At the DD-RSH-CAM level, fluorine at an interstitial site (Fᵢ) in ordered In₀.₇₅Al₀.₂₅As in No. 215 (atomically ordered alloy) (remark: a lower state may be missing; this method missed its lab check) shows a highest stable charge q of 1 e and a lowest stable charge state of -1 e.
At the DD-RSH-CAM level, a silver dopant on an indium site (Ag_{In}) in c-In₂O₃ (Wyckoff position 24d, coordinated by 6 O at an average distance of 2.19 Å) (remark: the carriers may be the host's own; a charge may not be stable) shows a highest stable charge q of 2 e.
At the r²SCAN with HSE06 band edges level, fluorine at an interstitial site (Fᵢ) in ZrO₂ in No. 29 (remark: a lower state may be missing; the guest may have taken a host atom's site; a further charge may be stable) shows a highest stable charge q of 1 e.
At the HSE06 level, boron at an interstitial site (Bᵢ) in tetragonal BaTiO₃ (remark: the perfect host is probably unstable at 0 K; a lower state may be missing; this method missed its lab check) shows a highest stable charge q of 3 e and a lowest stable charge state of 0.00 e.
At the HSE06 level, sodium at an interstitial site (Naᵢ) in yttrium aluminum garnet (Y₃Al₅O₁₂) (remark: a lower state may be missing; the carriers may be the host's own; a further charge may be stable; this method missed its lab check) shows a highest stable charge q of 1 e and a lowest stable charge state of 0.00 e.
According to r²SCAN+rVV10 with HSE06 band edges, a lanthanum dopant on a cadmium site (La_{Cd}) in wurtzite CdSe (remark: a further charge may be stable; this method missed its lab check) has a highest stable charge q of 1 e and a lowest stable charge state of 0.00 e.
According to DD-RSH-CAM, a calcium dopant on a hafnium site (Ca_{Hf}) in m-HfO₂ has a highest stable charge q of 2 e and a lowest stable charge state of -2 e.
According to HSE06, chlorine at an interstitial site (Clᵢ) in rutile GeO₂ in No. 136 (remark: a lower state may be missing; a further charge may be stable; this method missed its lab check) has a highest stable charge q of 3 e and a lowest stable charge state of -1 e.
At the DD-RSH-CAM level, an indium dopant on a magnesium site (In_{Mg}) in MgAl₂O₄ spinel (remark: this method missed its lab check) shows a highest stable charge q of 1 e and a lowest stable charge state of -1 e.
At the r²SCAN with HSE06 band edges level, a gold dopant on a carbon site (Au_{C}) in 3C-SiC in No. 216 (remark: a further charge may be stable) shows a highest stable charge q of 3 e and a lowest stable charge state of 0.00 e.
According to HSE06, a ruthenium dopant on an aluminum site (Ru_{Al}) in ordered Ga₀.₁₂₅Al₀.₈₇₅N in No. 8 (atomically ordered alloy, substitution at the 4b Wyckoff site, 4 neighbouring N atoms, average site–N distance 1.89 Å) has a highest stable charge q of 2 e and a lowest stable charge state of -2 e.
At the HSE06 level, a hydrogen dopant on a germanium site (H_{Ge}) in ordered Ge₀.₂₅Si₀.₇₅ in No. 115 (atomically ordered alloy) (remark: a further charge may be stable; this method missed its lab check) shows a highest stable charge q of 0.00 e and a lowest stable charge state of -1 e.
According to DD-RSH-CAM, a tungsten dopant on a germanium site (W_{Ge}) in zinc-blende Ge₀.₅Si₀.₅ has a highest stable charge q of 0.00 e and a lowest stable charge state of -1 e.
At the r²SCAN+rVV10 with HSE06 band edges level, a niobium dopant on a tungsten site (Nb_{W}) in 2H-WSe₂ (remark: this method missed its lab check) shows a highest stable charge q of 0.00 e and a lowest stable charge state of -1 e.
According to r²SCAN+rVV10 with HSE06 band edges, a strontium dopant on a molybdenum site (Sr_{Mo}) in 2H-MoS₂ (remark: a further charge may be stable) has a highest stable charge q of 0.00 e.
At the HSE06 level, a nitrogen dopant on an oxygen site (N_{O}) in alpha-quartz SiO₂ (remark: not checked against measurements) shows a highest stable charge q of 1 e and a lowest stable charge state of -1 e.
At the DD-RSH-CAM level, a ruthenium dopant on an aluminum site (Ru_{Al}) in zinc-blende AlSb shows a highest stable charge q of 1 e and a lowest stable charge state of -2 e.
According to DD-RSH-CAM, oxygen at an interstitial site (Oᵢ) in GeAsSe in No. 52 (remark: a lower state may be missing; a further charge may be stable; this method missed its lab check) has a highest stable charge q of 0.00 e and a lowest stable charge state of -2 e.
At the r²SCAN with HSE06 band edges level, an iron dopant on a gallium site (Fe_{Ga}) in ZnInGaO₄ in No. 160 (remark: this method missed its lab check) shows a highest stable charge q of 1 e and a lowest stable charge state of 0.00 e.
At the DD-RSH-CAM level, a vanadium dopant on a tin site in cassiterite (SnO₂) (remark: this method missed its lab check) shows a highest stable charge q of 1 e and a lowest stable charge state of -1 e.
At the HSE06 level, interstitial Al in diamond cubic Si in Fd-3m (remark: a further charge may be stable; a charge may not be stable; a lower state may be missing; this method missed its lab check) shows a highest stable charge q of 2 e.
At the DD-RSH-CAM level, a sulfur dopant on a nitrogen site (S_{N}) in wurtzite AlN (remark: a further charge may be stable; this method missed its lab check) shows a highest stable charge q of 1 e and a lowest stable charge state of 0.00 e.
At the dielectric-dependent range-separated hybrid r²SCAN level, Ag adatom on free-standing monolayer 2H-MoSe₂ shows a highest accessible stable charge state q of 1 e and a most negative stable charge state of -1 e.
At the HSE06 level, chromium at an interstitial site (Crᵢ) in B₄C in No. 8 (remark: a lower state may be missing; a charge may not be stable; this method missed its lab check) shows a highest stable charge q of 3 e.